DFT results

With r2SCAN, we obtain for Hf$_5$Te (space group C2/m) a shear modulus of 53 GPa and a Young's modulus of 137 GPa. Calculations on the (001) surface of SrRhPb (space group C2/m) with r2SCAN yield a work function of 2.56 eV. With r2SCAN, quasi-harmonic to first order, we obtain for LaB$_2$C (space group R$\bar{3}$m) a mean linear thermal expansion at 300 K by r2SCAN of 6.8 10⁻⁶/K, a mean linear thermal expansion from 300 to 1000 K by r2SCAN of 8.4 10⁻⁶/K, a mean Grüneisen parameter at 300 K by r2SCAN of 1.30 and a thermal pressure coefficient at 300 K by r2SCAN of 2.81 MPa/K. With r2SCAN, we obtain for the Pt$_2$Ge$_3$ (201) surface (space group Pnma) a work function of 4.67 eV. With r2SCAN, we obtain for the point defect F$_\text{i}$ in Fe$_4$AlSi$_3$ (space group P4/mmm) a binding energy of one added F atom of -2.23 eV, a volume that one added F atom takes up of 14.0 Å³ and a change of the cell's net moment with one F atom added of 0.00 μB. Calculations on yavapaiite-type BaMo(PO$_4$)$_2$ with r2SCAN yield a density of 4.12 g/cm³, an energy above competing phases of -15 meV/atom and a cohesive energy of 5.69 eV/atom. With HSE06, we obtain for Ra$_3$La$_4$O$_9$ (space group Cc) a theoretical least direct gap of 5.11 eV. Calculations on ZrCo$_4$Ga$_3$ (space group P4/mmm) with r2SCAN (remark: 83% if the elements aren't told apart) yield a share of the equilibrium shape on its main form of face of 47 %.